DFT results

reaction [CH3][N]1[Si]2[N]([CH3])[C]12[CH3]* → cyclo[C(CH3)(NCH3)N(CH3)Si]* on Ru(10-11) / RPBE//rev-vdW-DF2 (remark: not checked against measurements; a bond is so stretched that an adsorbate may be little more than its pieces; a pose with a barely broken bond is lower) / reaction energy (each species adsorbed separately) -0.47 eV